{"compound": "molybdenum disilicide", "space_group": "I4/mmm, #139", "system": "Na-on-Si substitution (Na_Si)", "method": "RPBE on r²SCAN geometries", "remark": "not checked against measurements; may not be converged with the cell's size", "solution energy of Na relative to bulk Na and bulk Si [eV]": 3.40}
{"compound": "palladium", "space_group": "Fm-3m, #225", "system": "H interstitial defect (H_i), preferred site, H chemical potential from H2(g)", "method": "r²SCAN+rVV10 on rescaled r²SCAN geometries", "remark": "run without spin, though r2SCAN would give the crystal moments", "heat of solution without zero-point correction [eV]": -0.12, "solution energy including r2SCAN zero-point energy [eV]": -0.20}
{"compound": "nickel", "space_group": "Fm-3m, #225", "system": "one oxygen atom captured by a single vacancy, FM, O–Ni CN = 4, incl. E_f(vacancy), μ_O from H2O less the released H2", "method": "r²SCAN on rescaled RPBE geometries", "remark": "not checked against measurements; this functional tends to overestimate metals' moments", "heat of solution without zero-point correction [eV]": 3.17, "ZPE-corrected solution energy (ZPE from RPBE) [eV]": 2.92}
{"compound": "tantalum metal", "space_group": "P42/mnm, #136", "system": "Cu interstitial defect (Cu_i)", "method": "PBEsol on r²SCAN geometries", "remark": "not checked against measurements", "heat of solution of Cu from bulk copper [eV]": 2.46}
{"compound": "fluorosilicate glass (SiOF) with 7% F (modelled as Si36F8O68)", "system": "one H2O molecule, at one cell's lowest site, centred 2.85 Å from the nearest atom of the undisturbed glass, closest contact H to F 1.93 Å", "method": "rev-vdW-DF2 on r²SCAN+rVV10 geometries", "remark": "not checked against measurements; the glass is a bond-switching model", "solution energy (relative to the free gas, negative if bound) [eV]": -0.42}
{"compound": "tungsten disilicide", "space_group": "I4/mmm, #139", "system": "Ti interstitial defect (Ti_i)", "method": "optB86b-vdW on r²SCAN geometries", "remark": "not checked against measurements; may not be converged with the cell's size", "heat of solution of Ti from bulk titanium [eV]": 6.19}
{"compound": "Mo atom inserted into amorphous Zn2SiO4", "system": "in charge state +4, E_F = (E_VBM + E_CBM)/2, averaged over the most favourable site per cell", "method": "PBEsol on r²SCAN geometries", "remark": "not checked against measurements; a learned potential made the glass", "heat of solution relative to bulk Mo [eV]": 0.63, "incorporation energy relative to an isolated Mo atom [eV]": -6.48}
{"compound": "trinickel silicide", "space_group": "Pm-3m, #221", "system": "F at a vacancy trap on the Ni sublattice, F coordinated by 1 Si and 2 Ni, vacancy formation energy included, F referenced to F2 gas and removed Ni to elemental Ni", "method": "r²SCAN+rVV10 on rescaled r²SCAN geometries", "remark": "not checked against measurements", "heat of solution without zero-point correction [eV]": 1.05, "solution energy including r2SCAN zero-point energy [eV]": 1.07}
{"compound": "extra aluminum atom in amorphous hydrogenated silicon carbide (a-SiC:H) with H content of 42%", "system": "in charge state +3, E_F = (E_VBM + E_CBM)/2, averaged over the most favourable site per cell", "method": "r²SCAN+rVV10 on r²SCAN geometries", "remark": "not checked against measurements; the glass is a bond-switching model", "heat of solution relative to bulk Al [eV]": 5.37, "incorporation energy relative to an isolated Al atom [eV]": 1.63}
{"compound": "VN", "space_group": "P-6m2", "system": "Al on N's site, rich limits set by the pure elements or spontaneous vacancies, ignoring other compounds", "method": "RPBE on r²SCAN geometries", "remark": "not checked against measurements; a structure wasn't relaxed in its final electronic state", "solution energy of Al under V-rich conditions, relative to bulk Al [eV]": 6.58, "solution energy of Al under N-rich conditions, relative to bulk Al [eV]": 8.53}
{"compound": "scandium trialuminide", "space_group": "Pm-3m, #221", "system": "F at a vacancy trap on the Al sublattice, F coordinated by 1 Al and 2 Sc, vacancy formation energy included, F from HF releasing H2, removed Al referenced to elemental Al", "method": "DFT (r2SCAN)", "remark": "not checked against measurements", "heat of solution without zero-point correction [eV]": 1.05, "heat of solution with zero-point correction [eV]": 0.98}
{"compound": "Mn atom inserted into amorphous SiO2", "system": "net charge 0, mean of per-cell minimum-energy sites", "method": "DFT (r2SCAN)", "remark": "not checked against measurements; a learned potential made the glass", "heat of solution relative to bulk Mn [eV]": 2.31, "incorporation energy relative to an isolated Mn atom [eV]": -0.91}
{"compound": "amorphous porous organosilicate (SiCOH) with a 2:3 molar ratio of methyl groups to silicon (Si27C18O45H54 structural model)", "system": "one Ne atom, most stable site in a single supercell, center 2.98 Å from the nearest unperturbed host atom, shortest guest–host distance d(Ne–H) = 2.98 Å", "method": "r²SCAN+rVV10", "remark": "not checked against measurements; the glass is a bond-switching model", "solution energy (relative to the free gas, negative if bound) [eV]": -0.10, "E_sol(with ZPE) − E_sol(without ZPE) [eV]": 0.01}
{"compound": "Si32P4O74 supercell representing PSG with Si/P = 8", "system": "one N2 molecule, most stable site in a single supercell, center 2.99 Å from the nearest unperturbed host atom, shortest guest–host distance d(N–O) = 2.92 Å", "method": "r²SCAN+rVV10", "remark": "not checked against measurements; the glass is a bond-switching model", "solution energy (relative to the free gas, negative if bound) [eV]": -0.21, "E_sol(with ZPE) − E_sol(without ZPE) [eV]": 0.02}
{"compound": "indium interstitial in methylated silica glass (SiCOH) with two methyls per three silicon atoms", "system": "net charge 0, mean of per-cell minimum-energy sites", "method": "r²SCAN+rVV10 on r²SCAN geometries", "remark": "not checked against measurements; the glass is a bond-switching model", "heat of solution relative to bulk In [eV]": 2.12, "incorporation energy relative to an isolated In atom [eV]": -0.53}
{"compound": "dimolybdenum nitride", "space_group": "I41/amd, #141", "system": "Ni-on-N substitution (Ni_N)", "method": "optB86b-vdW on r²SCAN geometries", "remark": "not checked against measurements; the host's order may not be its lowest; the perfect host can distort, which makes this less sure", "dissolution energy of Ni with bulk Ni and N2 as reference states [eV]": 3.95}
{"compound": "TiSi2", "space_group": "Cmcm", "system": "O trapped at a vacancy of Si, the lowest of the inequivalent Si sites, O next to 1 Si and 2 Ti, including the vacancy's formation, O taken from H2O with release of H2, removed Si referred to the pure element", "method": "r²SCAN+rVV10 on rescaled r²SCAN geometries", "remark": "not checked against measurements", "heat of solution without zero-point correction [eV]": 1.32, "solution energy including r2SCAN zero-point energy [eV]": 1.09}
{"compound": "titanium trialuminide", "space_group": "I4/mmm, #139", "system": "B interstitial defect (B_i), most stable site, B taken from α-rhombohedral B", "method": "PBEsol on rescaled r²SCAN geometries", "remark": "not checked against measurements", "heat of solution without zero-point correction [eV]": 0.95}
{"compound": "an extra Cu atom in borosilicate glass with four B to 15 Si", "system": "charge +1, Fermi level at mid-gap, mean over cells' lowest sites", "method": "r²SCAN+rVV10 on r²SCAN geometries", "remark": "not checked against measurements; the glass is a bond-switching model", "heat of solution relative to bulk Cu [eV]": 2.04, "incorporation energy relative to an isolated Cu atom [eV]": -2.10}
{"compound": "Mo atom inserted into amorphous Nb2O5", "system": "in charge state +3, E_F = (E_VBM + E_CBM)/2, averaged over the most favourable site per cell", "method": "PBEsol on r²SCAN geometries", "remark": "not checked against measurements; a learned potential made the glass; this method may prefer other sites", "heat of solution relative to bulk Mo [eV]": -2.11, "incorporation energy relative to an isolated Mo atom [eV]": -9.23}
{"compound": "La atom inserted into amorphous Si3N4", "system": "net charge 0, mean of per-cell minimum-energy sites", "method": "HSE06 on r²SCAN geometries", "remark": "not checked against measurements; a learned potential made the glass; the guest binds to a flaw of the glass in some cells; charge or spin leaves the guest in some cells", "incorporation energy relative to an isolated La atom [eV]": -5.03}
{"compound": "nickel monoaluminide", "space_group": "Pm-3m, #221", "system": "Br interstitial defect (Br_i), Br absorbed from Br2 gas into its preferred site, coordinated to 4 Ni and 4 Al", "method": "PBEsol on rescaled r²SCAN geometries", "remark": "not checked against measurements; the small cell strains the interstitial, raising its energy", "heat of solution without zero-point correction [eV]": 6.99, "solution energy including r2SCAN zero-point energy [eV]": 7.02}
{"compound": "copper dialuminide", "space_group": "I4/mcm, #140", "system": "Na-on-Cu substitution (Na_Cu)", "method": "optB86b-vdW on r²SCAN geometries", "remark": "not checked against measurements", "solution energy of Na relative to bulk Na and bulk Cu [eV]": 2.77}
{"compound": "Ti3SiC2", "space_group": "P63/mmc", "system": "Ru on Si's site", "method": "DFT (r2SCAN)", "remark": "not checked against measurements", "solution energy of Ru relative to bulk Ru and bulk Si [eV]": 0.72}